α-cristobalite SiO2(101) with 4.9 single silanols per nm², reaction Ta-O-H* + HfCl4 → Ta-O-HfCl3* + HCl (next cycle's ligand exchange; following O-H* + TaCl5 → O-TaCl4* + HCl and then O-TaCl4* + H2O → O-TaCl3(OH)* + HCl and then O-TaCl3(OH)* + H2O → O-TaCl2(OH)2* + HCl and then O-TaCl2(OH)2* + H2O → O-TaCl(OH)3* + HCl and then O-TaCl(OH)3* + H2O → O-Ta(OH)4* + HCl; the grafted Ta is bonded to one O and one OH of the surface), 1.63 nm² cell by rev-vdW-DF2//r2SCAN+rVV10 (remark: r2SCAN+rVV10 missed its lab check on barriers; a higher saddle may lie on the way) → activation barrier (from the adsorbed state) 0.97 eV, transition-state energy (relative to the separated reactants) -0.82 eV, reverse barrier (from the adsorbed products) 0.17 eV, overall barrier (largest rise from any state to a later one, desorption included) 1.03 eV
Si(110) surface with all other surface sites capped by H, reaction GeH4(g) → GeH3* + H* (dissociative adsorption) at two top atoms that surface each other across a trough (bare Si and bare Si), 1.25 nm² cell by HSE06-D3(BJ)//r2SCAN+rVV10 (remark: r2SCAN+rVV10 missed its lab check on barriers; a barrierless path may exist; the saddle may be that of another motion) → activation barrier (from the adsorbed state) 0.03 eV, transition-state energy (relative to the separated reactants) -0.22 eV, reverse barrier 2.43 eV, overall barrier (largest rise from any state to a later one) 0.03 eV